formula  symmetry  system  method  remark  result
WC-type MoN  P-6m2  (11-20) surface, 8.6 Å film  LDA  doubtful: it includes the strain energy of another functional's geometry  specific surface energy 2.43 J/m2
Hf<sub>4</sub>TeSe<sub>6</sub>S  P3m1  -  r2SCAN+rVV10  -  cell volume per atom 25.8 Å^3/atom